Simulation summary

An O atom (neighbours Zn at 1.91 Å (which has 5 O), Zn at 1.95 Å (5 O), In at 2.19 Å (6 O), In at 2.49 Å (5 O)) in amorphous InGaZnO4 of low density (5.53 g/cm³) (defect-free, quenched sample 7, 1 eV broadening, energy scale calibrated to ZnO's measured peak) was studied in LAK with a full core hole on r2SCAN geometries (remark: not checked against measurements; a learned potential made the glass), where its O K-edge XAS peak cross-section (1st of 5 peaks) equals 0.85 Mb, its O K-edge XAS peak cross-section (peak 2 of 5) equals 0.80 Mb, its maximum cross-section of the 3rd of 5 peaks in the O K-edge absorption spectrum equals 0.74 Mb, its O K-edge XAS peak cross-section (peak 4 of 5) equals 0.48 Mb and its O K-edge XAS peak cross-section (peak 5 of 5) equals 0.37 Mb.